Computed values

Q: What does DFT (r2SCAN) give for NiCu (I4_1/amd)?
A: The electric field gradient V_zz at Ni is 1.09 ×10²¹ V/m², the η_Q(Ni) is 0.00, the magnitude of the Ni quadrupole coupling constant is 4.28 MHz, the highest nuclear quadrupole resonance frequency of nickel is 2.14 MHz, the electric field gradient V_zz at Cu is 0.80 ×10²¹ V/m² and the η_Q(Cu) is 0.00.

Q: What does r2SCAN+U give for Cs2PuO2F4 (C2/m)?
A: The formation energy per atom is -3.1 eV/atom.

Q: What does DFT (r2SCAN) give for Mn23B2C4 (Imm2)?
A: The resistivity × MFP, worst axis is 51.8 ×10⁻¹⁶ Ω m² and the spin polarization P of the electric current is -8 %.

Task: estimate the DFT (r2SCAN) result for La2Pd4AgAl3 (P-4m2).
Answer: imaginary part of the interband dielectric function at 0.5 eV 101, imaginary part of the interband dielectric function at 0.75 eV 50, imaginary part of the interband dielectric function at 1 eV 34, imaginary part of the interband dielectric function at 1.25 eV 20, imaginary part of the interband dielectric function at 1.5 eV 16 and imaginary part of the interband dielectric function at 2 eV 11

Task: estimate the r2SCAN+U result for Ni2PdF6 (P42/mnm).
Answer: electric field gradient V_zz at Ni -0.77 ×10²¹ V/m², η_Q(Ni) 0.07, magnitude of the Ni quadrupole coupling constant 3.00 MHz and highest nuclear quadrupole resonance frequency of nickel 1.50 MHz

Task: estimate the DFT (r2SCAN) result for MgScInS4 (Imma).
Answer: electric field gradient V_zz at Mg 0.50 ×10²¹ V/m², η_Q(Mg) 0.01, magnitude of the Mg quadrupole coupling constant 2.41 MHz, highest nuclear quadrupole resonance frequency of magnesium 0.723 MHz, electric field gradient V_zz at Sc -0.79 ×10²¹ V/m² and η_Q(Sc) 0.51

Task: estimate the r2SCAN+U result for CsLi2CeCl6 (R-3).
Answer: electron effective mass m_n* (density of states) 27 m0, effective density of states in the conduction band at 300 K 3.6e+21 cm^-3, energy difference from the first conduction band to the next with the same spin 0.00 eV, separation between E_c↑ and E_c↓ 0.82 eV, m_dh* 24 m0 and VB effective density of states at 300 K 2.9e+21 cm^-3

Q: What does DFT (r2SCAN) give for Ba3CoN2F (P4/mmm)?
A: The magnitude of the N quadrupole coupling constant is 1.02 MHz, the highest nuclear quadrupole resonance frequency of nitrogen is 0.765 MHz, the electric field gradient V_zz at F is -1.51 ×10²¹ V/m² and the η_Q(F) is 0.00.

Task: estimate the r2SCAN shifted to the HSE06 gap + spin-orbit coupling result for KHg(CN)2I (Cmcm).
Answer: RI at 589 nm (along a) 1.97, refractive index at 589 nm for light polarized along b 1.95 and refractive index along the c axis at 589 nm 2.03

Task: estimate the r2SCAN+U result for Ni2PaO6 (C2/m).
Answer: shortest Ni–O bond length 1.84 angstrom and shortest Pa–O bond length 2.13 angstrom

Task: estimate the r2SCAN+rVV10 result for BaPb2O2Te (P2_1/m).
Answer: shortest Pb–O bond length 2.19 angstrom, shortest Ba–O bond length 2.64 angstrom and shortest Pb–Te bond length 3.08 angstrom

Q: What does r2SCAN+U+rVV10 shifted to the HSE06 gap give for KNiBr3 (P6_3/mmc)?
A: The refractive index perpendicular to the c axis at 589 nm is 1.93 and the refractive index along the c axis at 589 nm is 1.95.

Q: What does DFT (r2SCAN) give for Ti3Mn2Ru (P4/mmm)?
A: The volume is 14 Å3/atom.

Q: What does DFT (r2SCAN) give for LaMgPd (P-62m)?
A: The average QTAIM charge of La is 1.28 e, the average QTAIM charge of Mg is 1.22 e and the average QTAIM charge of Pd is -2.49 e.

Task: estimate the DFT (r2SCAN) result for W3CoB4 (Pmm2).
Answer: imaginary part of the interband dielectric function at 0.5 eV 47, imaginary part of the interband dielectric function at 0.75 eV 49, imaginary part of the interband dielectric function at 1 eV 54, imaginary part of the interband dielectric function at 1.25 eV 46, imaginary part of the interband dielectric function at 1.5 eV 32 and imaginary part of the interband dielectric function at 2 eV 22

Q: What does DFT (r2SCAN) give for Sr2ZrNbO6 (Fm-3m)?
A: The wavelength of the reflectance dip is 660 nm and the dip reflectivity R_dip is 0.0 %.

Q: What does r2SCAN + spin-orbit coupling give for Zn2TiO4 (zinc orthotitanate) (C2/m)?
A: The valence-band spin splitting Δ_v is 0.00 meV, the spin-splitting coefficient α_VB is 0.00 eV Å, the spin splitting of the conduction band is 0.00 meV and the CB spin-splitting coefficient α is 0.00 eV Å.

Q: What does DFT (r2SCAN) give for SrCu5In (I-4m2)?
A: The unscreened free-carrier plasma energy ħω_p is 4.65 eV, the smallest eigenvalue of the unscreened plasma frequency tensor is 4.42 eV, the lowest-energy plasmon is 11.53 eV, the localised surface plasmon Q factor (−ε_1/ε_2) for 633 nm light is 1.2, the solar absorptance at zero transmittance is 30 % and the fraction of daylight transmitted by a 10-nm-thick film is 39 %.

Q: What does DFT (r2SCAN) give for RbCuUS4 (P-1)?
A: The m_e* (9° from c*) is 3.9 m0 and the effective electron mass at 9° to the a direction is 8.1 m0.

Task: estimate the r2SCAN+rVV10 result for ZrF4·3H2O (P2_1/c).
Answer: avg. Bader vol. (Zr) 9.3 Å³, avg. Bader vol. (O) 17.1 Å³, avg. Bader vol. (H) 1.7 Å³ and avg. Bader vol. (F) 14.2 Å³

Task: estimate the r2SCAN shifted to the HSE06 gap result for ZnP2S6 (C2/c).
Answer: RI (λ = 589 nm, ⊥ ab plane) 2.47, refractive index at 589 nm for light polarized along b 2.55 and RI at 589 nm (along a) 2.61

Q: What does DFT (r2SCAN) give for Li3B7O12 (P-1)?
A: The ratio of bulk modulus to shear modulus is 1.67, the longitudinal speed of sound is 7.08 km s⁻¹, the v_t is 4.08 km s⁻¹, the mean sound speed is 4.53 km s⁻¹, the Debye characteristic temperature is 640 K and the κ_ph,min is 1.9 W/m·K.

Task: estimate the DFT (r2SCAN) result for Ca8CdTl2 (C2/m).
Answer: Cd atomic magnetic moment μ(Cd) -0.06 μ_B

Q: What does DFT (r2SCAN) give for Ti3V3Ir2 (R32)?
A: The magnetic moment is 0.0 μ_B/atom.